Calculated properties

LaAgGa2 (Cmcm), no spin
functional: r²SCAN+rVV10
formation energy from the elements: -0.54 eV/atom

AlAuY (P-6m2)
functional: r²SCAN
formation energy from the elements: -0.85 eV/atom

LuSF (R-3m)
functional: r²SCAN
formation energy from the elements: -3.23 eV/atom

CrMn2Br6 (Pnnm)
functional: r²SCAN+U+rVV10
formation energy from the elements: -1.11 eV/atom

ZrFeCsSe3 (Cmcm)
functional: r²SCAN+rVV10
formation energy from the elements: -1.28 eV/atom

GaIrZr (P-62m)
functional: PBE
formation energy from the elements: -0.84 eV/atom

Cr2CuKO8 (C2/m)
functional: r²SCAN+U
formation energy from the elements: -1.55 eV/atom

CsZr2O3N (P-1)
functional: r²SCAN+rVV10
formation energy from the elements: -2.82 eV/atom

GeF2 (P212121)
functional: r²SCAN+rVV10
formation energy from the elements: -2.20 eV/atom
experiment: formation enthalpy -157.35 kcal/mol (298 K)

ThTe2Se (Pmmn), treated as non-magnetic
functional: r²SCAN
formation energy from the elements: -1.35 eV/atom

Ni2Li5F12 (P1)
functional: r²SCAN+U
formation energy from the elements: -2.50 eV/atom

SnGaPdEu (Cmc21)
functional: r²SCAN
formation energy from the elements: -0.73 eV/atom

SnMg2S4 (I-4)
functional: r²SCAN+rVV10
formation energy from the elements: -1.10 eV/atom

LuIrB2O6 (R-3)
functional: r²SCAN
formation energy from the elements: -2.44 eV/atom

Mg8O8S3 (P-4)
functional: r²SCAN+rVV10
formation energy from the elements: -2.48 eV/atom

ReBaO3Cl3 (Pmn21)
functional: r²SCAN+rVV10
formation energy from the elements: -2.03 eV/atom